| formula | space group | case | method | remark | result |
|---|---|---|---|---|---|
| SiO2/Si(001) interface (model 3) | - | Si dangling bond (backed by three Si, a centre of the Pb family) near the interface, 0.9 Å into the Si from interface 1, total charge 0, reaction: Si-H + H2O → Si-OH + H2 | HSE06 | one path at one site in one model; not checked against measurements | reverse barrier 1.76 eV |
| CHCHCH(a) → C2H2(a) + CH(a) on the platinum (111) surface | - | - | optB88-vdW//rev-vdW-DF2 | the same calculation in rev-vdW-DF2 missed its lab check | activation barrier from the adsorbed reactant 1.14 eV |
| a free-standing (101) film of 6 cation layers cut from tetragonal (P42/nmc) ZrO2 | - | indexed on a 3.6 × 3.6 × 5.2 Å cell, with 2 H2O taken up on each face, doped with 1 Ge for Zr per 45 Å² cell, dopants in the middle layers | r2SCAN+rVV10 | not checked against measurements | mean change on doping in the bond vectors of cation layer 1 (counted from the surface, mean of both faces) 0.04 Å; mean change on doping in the bond vectors of cation layer 2 (counted from the surface, mean of both faces) 0.08 Å; mean change on doping in the bond vectors of cation layer 3 (counted from the surface, mean of both faces) 0.17 Å |
| a-HfO2/1L-MoS2 heterostructure | - | O atom (bonded to 1 H at 0.97 Å and 2 Hf at 2.10 to 2.17 Å; bonded to the added H; 1.1 Å into the amorphous HfO2 from the interface) at Cl on S's site with added H (charge +1; spin moment 1 μB; 0.6 Å into the monolayer MoS2 from the interface) in a stack | HSE06 ΔSCF on HSE06+D3(BJ) geometries | atoms' shifts narrowly missed their lab check; one small model of the interface; the mean of any spin-split line | core-level O 1s binding-energy shift (relative to the same atom without the defect) 2.70 eV |
| 2H-MoSe2 (P63/mmc) with Si on 2.08% of the Se sites (6.7×10²⁰ cm⁻³) | - | bulk layered crystal, periodic array of neutral dopants, at the undoped r2SCAN+rVV10 lattice, no spin-orbit coupling | HSE06 on r2SCAN+rVV10 geometries | not checked against measurements | shift of the valence band edge on doping (aligned at the host's cores) -0.049 eV; spectral weight kept by the valence band edge 91 %; share of the valence band edge on Si 0.7 %; shift of the conduction band edge on doping (aligned at the host's cores) 0.018 eV; spectral weight kept by the conduction band edge 95 %; share of the conduction band edge on Si 0.2 % |
| an O vacancy near the interface of amorphous ZrO2 on amorphous SiO2 | - | 4.1 Å into the amorphous SiO2 from interface 2, at a site bonded to 2 Si | HSE06 | one site in one model | net spin moment (charge state +2) 0.00 μB; shortest distance across the vacancy, Si-Si (charge state +2) 4.73 Å |
| amorphous HfO2 on amorphous InGaZnO4 | - | In atom (bonded to 5 O at 2.03 to 2.15 Å; 2.8 Å from the defect's centre; 4.7 Å into the amorphous InGaZnO4 from the interface) at interstitial H (charge +1; 5.8 Å into the amorphous InGaZnO4 from the interface) in a stack | PBEsol ΔSCF on HSE06 geometries | atoms' shifts narrowly missed their lab check; one small model of the interface | core-level In 3d binding-energy shift (relative to the same atom without the defect) 0.59 eV; initial-state part of the In 3d shift (relative to the same atom without the defect) 0.56 eV; final-state (screening) part of the In 3d shift (relative to the same atom without the defect) 0.03 eV |
| aqueous cleavage of the Si-O bond of Si(OH)3-OB(OH)3⁻ (a cluster model of borosilicate glass) by HF2⁻ with NH4⁺ | - | 3 further explicit waters, etchant at 1 mol/L, its parts already together, associative path | PBE0-D3(BJ)/SMD//B3LYP-D4 | this method missed its lab check; in ωB97M-V/SMD it lies below a neighboring minimum, so is no barrier from that side | Gibbs energy of the third transition state relative to the separated reactants (Si-O breaks, 25 °C) 19.4 kJ/mol |
| low-cristobalite SiO2(101) with 4.9 NH2 per square nanometre | - | etch step (*O)2SiF2 + HCl(g) → (*O)SiClF2 + *OH (HCl breaking the Si-O back bond; once the site has reacted with 1 HF), 1.63 nm² cell | HSE06-D3(BJ)//r2SCAN+rVV10 | not checked against measurements; the surface is metastable, as it has a lower form | reaction energy (from the separated reactants to the product) 0.53 eV; reaction energy (from the separated reactants to the product, at the best site found) 0.02 eV |
| a-In–Ga–Zn–O with cation ratio In:Ga:Zn = 1:4:1 | - | O atom (neighbours Ga at 1.89 Å (which has 4 O), Ga at 1.94 Å (4 O), Ga at 2.00 Å (6 O), Zn at 2.26 Å (5 O)), defect-free, quenched sample 8 | HSE06 ΔSCF on r2SCAN geometries | not checked against measurements; a learned potential made the glass | core-level O 1s binding-energy shift (relative to its element's mean in the defect-free film) 0.21 eV |
| amorphous oxide of Ga and Zn in the atomic ratio 5:1 | - | O atom (bonded to 3 Ga at 1.84 to 1.98 Å), defect-free, quenched sample 4 | r²SCAN | such values missed their lab check; a learned potential made the glass | quadrupole coupling C_Q of ¹⁷O 5.38 MHz; field-gradient asymmetry η 0.67 |
| HfZrO4 | Pc, #7 | Sc-vacancy pair (Sc_{Hf}–V_{O}), on the O site with 2 Hf + 1 Zr neighbours at a mean 2.11 Å, net spin 0 μB at charge +1 and 1 μB at charge 0 | r²SCAN | the host also self-traps holes; such barriers missed their lab check, and real ones can be far lower | classical capture barrier from the configuration-coordinate curves (hole capture at charge 0) 1.27 eV; Marcus capture barrier (hole capture at charge 0) 1.22 eV |
| amorphous oxide of In and Zn in the atomic ratio 5:1 | - | In atom (with a share of the trapped electrons; neighbours O at 2.10, 2.25, 2.25, 2.44 and 2.44 Å; nearest metal In at 2.78 Å; 3.85 Å from the defect) at interstitial H (charge -1; as a hydroxyl; nearest metals In at 2.7 Å, In at 2.7 Å, In at 2.9 Å, In at 3.3 Å and In at 3.3 Å) | r2SCAN ΔSCF | not checked against measurements; a learned potential made the glass; metals trap two of the electrons, and in HSE06 such forms are almost never as stable as charge +1; includes a lasting rearrangement of the glass; without the cell's charged background, about 0.2 eV higher per unit of positive charge | core-level In 3d binding-energy shift (relative to its element's mean in the defect-free film) -0.13 eV |
| zincite (ZnO) | - | S-vacancy pair (S_{O}–V_{Zn}), charge +1, spin 1/2, about C1 symmetry, nucleus: Zn with 4 O at 1.94 to 1.98 Å, 3.57 Å from the atom with the most spin | PBEsol on HSE06 geometries | the sign means little, as η is near 1 | quadrupole coupling eQVzz/h of ⁶⁷Zn -4.09 MHz |
| F-covered HfN(100) at a coverage of 7.4 F atoms/nm², starting from the clean surface | - | 0.81 nm² cell | r2SCAN+rVV10 | from a provisional projection; r2SCAN+rVV10's magnetism here may be an artefact | mean ICOHP of the intact back bonds to N before the modification (surface Hf bonded to 1 F of the added atoms) -4.08 eV; mean ICOHP of the intact back bonds to N after the modification (surface Hf bonded to 1 F of the added atoms) -3.55 eV |
| hydroxylated monoclinic HfO2(-111), with 2.3 terminal OH and 2.3 bridging OH per nm² | - | reaction O-Ti(OiPr)3* + H2O → O-Ti(OH)(OiPr)2* + iPrOH (co-reactant's ligand exchange; following O-H* + Ti(OiPr)4 → O-Ti(OiPr)3* + iPrOH; the grafted Ti is bonded to two O of the surface), 1.31 nm² cell | r2SCAN+rVV10 | - | H-O distance at the transition state (a bond that the reaction forms) 1.17 Å; Ti-O distance at the transition state (a bond that the reaction forms) 2.45 Å; O-H distance at the transition state (a bond that the reaction breaks) 1.22 Å; Hf-O distance at the transition state (a bond that the reaction breaks) 2.26 Å; Ti-O distance at the transition state (a bond that the reaction breaks) 2.29 Å; lower bound on the transition state's imaginary frequency 382 cm-1 |
| (Ca, Hf) co-doped layered hexagonal GaN with 8.33% Ca and 8.33% Hf on the cation sites, layers held flat | - | clamped to the wurtzite phase's (0001) plane at 0% biaxial strain, one quasi-random Ga40Ca4Hf4N48 cell | r2SCAN+rVV10 | - | effective coordination number of Ga 3.1; mean bond length of Ga 1.865 Å; effective coordination number of Ca 4.1; mean bond length of Ca 2.194 Å; effective coordination number of Hf 4.2; mean bond length of Hf 2.043 Å |
| missing nitrogen atom with 2 added hydrogen atoms near the Al0.25Ga0.75N(0001)/Al2O3 interface | - | 1.5 Å into the Al0.25Ga0.75N from interface 1, the Ga face, (0001), of Al0.25Ga0.75N against Al2O3 | r²SCAN | one site in one model; a metastable level in HSE06; its depth differs with its charge; the same calculation in HSE06 missed its lab check | transition level above valence band of Al0.25Ga0.75N (+3/+2) 1.99 eV; transition level above valence band of Al0.25Ga0.75N (+2/+1) 1.04 eV |
| CH2CHCH* on Al/Cu-terminated η2-CuAl(001), Miller indices in the b < c < a setting | - | - | RPBE//rev-vdW-DF2 | the same calculation in rev-vdW-DF2 missed its lab check | formation energy (against CH4(g) and H2(g)) 3.52 eV |
| WSi2 | I4/mmm | W on Si's site paired with interstitial Si, lowest such form found | r2SCAN + dilute-defect thermodynamics | not checked against measurements; may not be converged with the cell's size | effective (Arrhenius) formation energy at 300 °C (stoichiometric crystal) 9.80 eV; effective (Arrhenius) formation energy at 300 °C (0.2 at.% excess Si) 11.81 eV; effective (Arrhenius) formation energy at 300 °C (0.2 at.% excess W) 6.31 eV |
| the gas-phase dissociative electron attachment e⁻ + RuH(hfac)(CO)2 → Ru(hfac)(CO)2⁻ + H | - | hfac: hexafluoroacetylacetonato | ωB97M-V//ωB97X-D3(BJ) | not checked against measurements | thermochemical threshold energy at 0 K 0.39 eV |
| a shorted capacitor of polar (Pca21) Hf0.5Zr0.5O2 (001) between O-ended RuO2(100) electrodes | - | 8 cation planes thick, ordered alloy, rutile RuO2 strained to fit the film, abrupt single-domain model, polarization counted from cubic fluorite, with 1 O removed for each outermost cation at its top interface, polarized toward the top interface | PBEsol with a finer k-mesh on r2SCAN+rVV10 geometries | the same calculation in HSE06 missed its lab check; an electrode reconstructed | electron barrier (interface that the polarization points away from) 3.06 eV; electron barrier (interface that the polarization points toward) 2.05 eV; hole barrier (interface that the polarization points away from) 1.00 eV; hole barrier (interface that the polarization points toward) 2.01 eV |
| Si(100)-(2×1), with one OH and one H on each dimer, and every OH on the same side of the row | - | reaction O-H* + O-Ta(NMe2)4* → (O)2Ta(NMe2)3* + HNMe2 (later ligand exchange; following O-H* + Ta(NMe2)5 → O-Ta(NMe2)4* + HNMe2; the grafted Ta is bonded to one O of the surface), 1.18 nm² cell | RPBE//r2SCAN+rVV10 | not checked against measurements; may be largely strain | reaction energy (to the separated products) -1.00 eV; reaction energy (to the adsorbed products, before desorption) -0.24 eV; desorption energy of the gaseous product -0.76 eV |
| the gas-phase silylation InF3 + SiH2Cl2 → In(SiHCl2)F2 + HF | - | - | ωB97M-V//ωB97X-D3(BJ) | not checked against measurements | activation enthalpy at 298 K (from separated reactants, singlet path) 87.7 kJ/mol |
| CO-precovered Ru(0001) (9.8 CO per nm²) with adsorbed N2O | - | 1.02 nm² cell | rev-vdW-DF2 | - | net Bader charge on the adsorbate -0.02 e; work function change on adsorption -0.20 eV; highest harmonic wavenumber of the adsorbate 2339 cm-1 |
| clean cubic TaN(100) in a distorted geometry | - | C atom (bonded to 2 H, C and Ga; one of 2 alike) of intact adsorbed GaEt3, coverage 0.65 per nm² | RPBE ΔSCF on r2SCAN+rVV10 geometries | not checked against measurements; the thin slab distorts; the surface is metastable, as it has a lower form; the slab is probably too thin, so it may be 0.4 eV off; the hole is probably overscreened in this small cell | core-level C 1s binding-energy shift (relative to C bonded to 2 H, C and Ga in gaseous GaEt3, after adding the adsorbate-free surface's work function) -1.51 eV |
| wurtzite GaN alloyed with Mg and Si at 8.33% and 8.33% of the cation sites, respectively | - | (0001) film at +2% biaxial strain, one quasi-random Ga40Mg4Si4N48 cell, lowest unconstrained path found for polarization reversal in 48 formula units | PBEsol | not checked against measurements | switching barrier 91.7 meV per formula unit |
| amorphous oxide of In and Zn in the atomic ratio 1:2 | - | O atom (bonded to 2 In and 2 Zn at 1.98 to 2.35 Å), defect-free, quenched sample 3 | r²SCAN | such values missed their lab check; a learned potential made the glass | quadrupole coupling C_Q of ¹⁷O 2.47 MHz; field-gradient asymmetry η 0.85 |
| bare Ge(100) surface with buckled (asymmetric) dimers ordered p(2×2) | - | reaction NH3 → NH2* + H* (dissociative adsorption), 1.28 nm² cell | RPBE//r2SCAN+rVV10 | not checked against measurements | adsorption energy before reaction (negative if bound) -0.64 eV; reaction energy (from the separated reactants to the product) -0.15 eV; reaction energy (from the separated reactants to the product, at the best site found) -0.35 eV |
| bixbyite In2O3 | - | In-site Ag, charge +1, spin 1/2, on the In site with 6 O at a mean 2.18 Å, about Ci symmetry, nucleus: In with 6 O at 2.13 to 2.28 Å, 3.37 Å from the atom with the most spin, mean of 2 alike | PBEsol on HSE06 geometries | - | quadrupole coupling eQVzz/h of ¹¹⁵In 165 MHz; net spin on the atom (in its Voronoi cell) -0.002 electrons |
| Ta | P42/mnm | Pd migration by the interstitial mechanism | RPBE on r2SCAN geometries | the same calculation in r2SCAN missed its lab check | energy of the highest saddle above the substitutional guest 4.32 eV |
| hydroxylated α-Al2O3(0001), with 15.3 bridging OH per nm² | - | ordered monolayer of the silanetriol C11H27NO3Si (O-H* + R-Si(OH)3 → O-Si(OH)2R* + H2O, R = 11-aminoundecyl), 3.41 molecules per nm², 2 per cell | rev-vdW-DF2 | the silanes aren't cross-linked | number of gauche bonds in the tails 1 per cell; mean number of bonds to the surface 1 per molecule; mean bond length from the molecule's Si to the surface's O 1.65 Å |